Computed values

Y$_2$NiIrZn (Imm2, orthorhombic) / DFT (r2SCAN) / zinc 3d occupation number per atom 9.9 / occupied Zn 3d band center relative to the Fermi level -7.29 eV
CsAgPb2Cl7 (I-4m2) / r2SCAN+rVV10 / nearest-neighbour Ag–Cl distance 2.73 Å / nearest-neighbour Pb–Cl distance 2.73 Å / nearest-neighbour Cs–Cl distance 3.69 Å
KAg2NiCl8 (P-1) / hybrid DFT (HSE06) / largest magnitude of the magnetisation integrated over one Ni-centred atomic sphere 1.67 μ_B / largest magnitude of the magnetisation integrated over one Ag-centred atomic sphere 0.15 μ_B
MgZrAu (P6$_3$/mmc, hexagonal) / DFT (r2SCAN) / absorptive part ε$_2$ of the interband dielectric function averaged from 800 to 2500 nm 26
Ca$_4$Ni$_4$Si$_3$ (Cmcm, orthorhombic) / DFT (r2SCAN) / real relative permittivity (n² − k²) at 633 nm -3.2 / ε″(633 nm) 13
NaAu2 (Fd-3m) / DFT (r2SCAN) / Au 5d contribution to N(E$_F$) in states per eV per Au atom 0.074
Mg$_{16}$AgAl$_{12}$ (Cm, monoclinic) / DFT (r2SCAN) / distance between nearest aluminum atoms 2.66 Å / nearest-neighbour Ag–Al distance 2.71 Å / nearest-neighbour Mg–Al distance 2.84 Å / distance between nearest magnesium atoms 3.01 Å
CsNpF$_8$ (P4/nmm, tetragonal) / DFT (r2SCAN) / formation energy from the elements -2.96 eV/atom